A Sn substitutional on Bi in ErBi2O4Cl (space group P4/mmm, no. 123) was studied in r²SCAN with HSE06 band edges, where its unpaired electrons (charge +1) equals 0.00, its unpaired electrons (charge 0) equals 1 and its unpaired electrons (charge -1) equals 0.00. Within r²SCAN with HSE06 band edges, a Fe substitutional on Sn in monoclinic dicopper tin trisulfide (remark: further charges may be stable) is found to have a unpaired electrons (charge -1) of 5. Within r²SCAN with HSE06 band edges, interstitial W in monoclinic ZrO2 (space group P21/c) (remark: further charges may be stable) is found to have a unpaired electrons (charge 0) of 0.00. Within r²SCAN with HSE06 band edges, a Li substitutional on Sr in Sr2InTaO6 (space group P21/c, no. 14) is found to have a unpaired electrons (charge +1) of 0.00, a unpaired electrons (charge 0) of 1 and a unpaired electrons (charge -1) of 0.00. The H self-interstitial in KH3Se2O8 (space group P21/c, no. 14) was studied in r²SCAN with HSE06 band edges, where its unpaired electrons (charge +1) equals 0.00, its unpaired electrons (charge 0) equals 1 and its unpaired electrons (charge -1) equals 0.00. A Cu-on-La antisite defect in LaCuTeS (space group P21/c, no. 14) was studied in r²SCAN with HSE06 band edges (remark: further charges may be stable), where its unpaired electrons (charge -1) equals 1 and its unpaired electrons (charge -2) equals 0.00. Within r²SCAN with HSE06 band edges, a P-on-In antisite defect in InAlP2 (space group P-4m2, no. 115) is found to have a unpaired electrons (charge +2) of 0.00, a unpaired electrons (charge +1) of 1, a unpaired electrons (charge 0) of 0.00, a unpaired electrons (charge -1) of 1 and a unpaired electrons (charge -2) of 0.00. Within r²SCAN with HSE06 band edges, a P substitutional on N in zinc-blende gallium(III) nitride (space group F-43m, no. 216) is found to have a unpaired electrons (charge +1) of 1 and a unpaired electrons (charge 0) of 0.00. A B substitutional on Si in Ag10Si4O13 (space group P-1, no. 2) (site 2i at 0.22 0.58 0.75) was studied in r²SCAN with HSE06 band edges (remark: further charges may be stable), where its unpaired electrons (charge 0) equals 1 and its unpaired electrons (charge -1) equals 0.00. Hf on Ba's site in Ba2HfTiO6 (space group P4mm) was studied in r²SCAN with HSE06 band edges (remark: further charges may be stable), where its unpaired electrons (charge +2) equals 0.00 and its unpaired electrons (charge +1) equals 1. A P substitutional on S in Nb2S9 (space group P-1, no. 2) (site 2i at 0.01 0.58 0.79) was studied in r²SCAN+rVV10 with HSE06 band edges, where its unpaired electrons (charge 0) equals 1 and its unpaired electrons (charge -1) equals 0.00. Within r²SCAN with HSE06 band edges, a F substitutional on O in TiSn2O4 (space group P42/mbc, no. 135) (site 8h at 0.1 0.62 0) is found to have a unpaired electrons (charge +1) of 0.00 and a unpaired electrons (charge 0) of 1.